Computed values

## trigonal VSi5C6 [P3m1, #156], AFM, alternating (10-10) planes
LDA results
magnetic moment: 0.0 μ_B/atom

## trigonal WVS3Se [P3m1, #156], biaxial ε∥ = -0.8%, (0001) plane
PBE+D3(BJ) results
magnetic moment: 0.1 μ_B/atom